Computed values

Nb solute at the (10-11)[1-210] symmetrical tilt grain boundary in hcp Ru, solute at its minimum-energy site, area per solute 0.66 nm² | r2SCAN meta-GGA | shortest Nb-Ru distance from the solute: 2.64 Å | Bader charge of solute Nb: 1.33 e | niobium solute atomic volume from Voronoi analysis: 14.6 Å^3